Calculated properties

formula & system & theory & remark & result \\
\hline
SiH3SiH2(ads) → SiH3(ads) + SiH2(ads) on Ru(0001) & - & optB88-vdW//rev-vdW-DF2 & the same calculation in rev-vdW-DF2 missed its lab check; an adsorbate has partly split & activation barrier from the adsorbed reactant 0.28 eV \\
the reaction CHNH* → CH* + NH* on Si-terminated TiSi(210) (axes b < c < a) & - & RPBE//rev-vdW-DF2 & - & activation barrier from the adsorbed reactant 0.98 eV \\
acac* → CH3C(O)CC(CH3)O* + H* on the Ir(211) surface & acac: acetylacetonate & RPBE//rev-vdW-DF2 & - & activation barrier from the adsorbed reactant 0.51 eV \\
reaction TiCl* → Ti* + Cl* on Si-terminated C54-TiSi2(111) precovered with 8.8 Si per nm² & in-plane cell area 1.36 nm² & RPBE//rev-vdW-DF2 & - & activation barrier from the adsorbed reactant 1.06 eV; reverse activation barrier from the separately adsorbed products 0.22 eV; energy of the transition state less that on the clean surface, both relative to the gas -0.34 eV \\
bond scission of adsorbed CH2CHCCH2 that gives CH2CCHCH* and H* on rhodium (111) & - & optB88-vdW//rev-vdW-DF2 & the same calculation in rev-vdW-DF2 missed its lab check & activation barrier from the adsorbed reactant 0.58 eV \\
HCN(ads) → CN(ads) + H(ads) on ε-TaN(10-11) (N termination) & - & r2SCAN+rVV10//rev-vdW-DF2 & the same calculation in rev-vdW-DF2 missed its lab check & activation barrier from the adsorbed reactant 1.13 eV; energy of the transition state relative to the gas-phase reactant -2.52 eV \\
bond scission of adsorbed CH3CH2CH2 that gives CH3CHCH2* and H* on molybdenum (321) & - & optB88-vdW//rev-vdW-DF2 & the same calculation in rev-vdW-DF2 missed its lab check & activation barrier from the adsorbed reactant 0.19 eV \\
Mo(NH2)Cl* → Mo(NH)Cl* + H* on the Mo/N-terminated β-Mo2N(001) surface & - & optB88-vdW//rev-vdW-DF2 & the same calculation in rev-vdW-DF2 missed its lab check; the program warned about an electronic state & activation barrier from the adsorbed reactant 1.24 eV \\
MoOCl2* → MoOCl* + Cl* on the Si-terminated tetragonal MoSi2(112) surface & - & rev-vdW-DF2 & this method missed its lab check & activation barrier from the adsorbed reactant 0.14 eV \\
the reaction CH3CH(CH3)NC(CH3)NC(CH3)2O* → CH3CH(CH3)NC(CH3)NC(CH3)CH3* + O* on Cu(111) & - & RPBE//rev-vdW-DF2 & the top lies below the separated reactants or products & activation barrier from the adsorbed reactant 0.76 eV \\
the reaction Al(Me-amd)(CH3)* → Al(CH3)* + Me-amd* on Ni(111) & Me-amd: N,N'-dimethylacetamidinate & optB88-vdW//rev-vdW-DF2 & the same calculation in rev-vdW-DF2 missed its lab check & activation barrier from the adsorbed reactant 0.48 eV \\
hydrogen abstraction from Ta(CH3CH(CH2)CH3)Cl4* by the Al-terminated Al3Ta(110) surface to form Ta(CH3C(CH2)CH3)Cl4* and H* & - & r2SCAN+rVV10//rev-vdW-DF2 & the same calculation in rev-vdW-DF2 missed its lab check; the barrier may be too low, as DFT didn't follow the whole path & activation barrier from the adsorbed reactant 0.99 eV \\
the reaction Cu(dmap)* → Cu(CH3N(CH3)CH2CH(CH2)O)* + H* on Al-terminated θ-CuAl2(001) & dmap: 1-dimethylamino-2-propoxide & rev-vdW-DF2 & this method missed its lab check & activation barrier from the adsorbed reactant 1.61 eV \\
surface reaction Al(C2H5)2Cl_ads → Al(C2H5)2_ads + Cl_ads on CoAl(110), Al/Co termination & - & rev-vdW-DF2 & this method missed its lab check & activation barrier from the adsorbed reactant 0.02 eV; energy of the transition state relative to the gas-phase reactant -1.75 eV \\
reaction Ru(dmbd)(CO)3* → Ru(CO)3* + dmbd* on Ru/Si-terminated CsCl-type RuSi(110) & dmbd: 2,3-dimethylbutadiene & r2SCAN+rVV10//rev-vdW-DF2 & the same calculation in rev-vdW-DF2 missed its lab check; the path may rise further; only an estimate, as no saddle converged & activation barrier from the adsorbed reactant 0.54 eV; energy of the transition state relative to the gas-phase reactant -0.46 eV \\